Calculated properties

hydroxylated anatase TiO2(001), with 4.7 terminal OH per nm², surface Ti atom (bonded to 5 O, and to S of the adsorbate; 1.6 Å below the adsorbate-free surface's top heavy atom) beside intact adsorbed MeSH, coverage 0.78 per nm² by HSE06 ΔSCF on r²SCAN+rVV10 geometries (remark: its lab check passed, but had no case like this; the real surface's full reconstruction is left out; its calibration, in a metal, may not carry over; less sure for a transition metal in a compound) => core-level Ti 2p3/2 binding energy (from the vacuum level of the adsorbate-free surface, calibrated to one measured line) 463.56 eV